strontium silver silicide (SrAg6Si2) [No. 123]
functional: r2SCAN
elastic shear modulus: 33 GPa
elastic modulus (E): 87 GPa

magnesium tin fluoride (MgSnF4) [No. 5], ion: F, by: vacancy, directions: 1
functional: a search for hops corrected in HSE06 (with a learned potential, which alone relaxed some or all structures)
activation energy for fluorine migration by the vacancy mechanism along the most favourable path, calculated with HSE06: 0.34 eV

mercuric tungstate (HgWO4) [No. 15]
functional: HSE06
calculated VBM–CBM gap: 3.74 eV

intermetallic Er3Rh3Ga8 [No. 71], (001) slab
functional: r2SCAN
γ_surf: 1.23 J/m²

thallium niobium telluride (TlNb6Te8) [No. 147]
functional: r2SCAN
E_f: -0.53 eV/atom

Sn2As2Te5 [P-3m1]
functional: optB86b-vdW
density: 6.39 g cm⁻³
signed distance to the hull of all other phases (positive above): 18 meV per atom

KSbSe2 [No. 2], (001) slab
functional: r2SCAN+rVV10
γ_surf: 0.26 J/m²

La15Ni8O32 [Cm], interstitial F
functional: r2SCAN
binding energy of an extra fluorine atom to the host lattice: 3.34 eV
ΔV on adding one F atom: 6.8 Å3
change in total magnetic moment of the cell on adding one F atom: -1 Bohr magnetons